- Hf3B2Bi in P6_3/mmc: DFT-r2SCAN plasma frequency 3.85 eV, r.m.s. Fermi speed 6.36 ×10⁵ m/s, ρ0 × λ 24.5 ×10⁻¹⁶ Ω m², minimum plasma energy ħω_p 2.62 eV, plasma frequency along the direction where it is highest 4.34 eV, ρλ product along the best axis 21.9 ×10⁻¹⁶ Ω m²